| crystal | space group | case | theory | remark | aluminum-27 A-tensor principal value closest to zero [MHz] | aluminum-27 A-tensor principal value ranked second by magnitude [MHz] | largest-magnitude principal component of A(²⁷Al) [MHz] |
|---|---|---|---|---|---|---|---|
| wurtzite aluminum nitride | P6$_3$mc, no. 186 | $\mathrm{Na_{Al}}$ defect, charge 0, spin 1, about Cs symmetry, nucleus: Al with 4 N at 1.87 to 1.89 Å, 1.89 Å from the atom with the most spin, mean of 2 alike | HSE06 hybrid DFT | the isotropic part lacks core polarization | -12.9 | -14.2 | -14.5 |
| alpha-alumina | - | ($\mathrm{N_{O}}$–$\mathrm{Zn_{Al}}$) defect complex, charge +1, spin 1/2, about C1 symmetry, nucleus: Al with 6 O at 1.83 to 1.99 Å, 2.87 Å from the atom with the most spin | HSE06 hybrid DFT | this charge is never the stable one; the isotropic part lacks core polarization | 11.8 | 12.3 | 18.4 |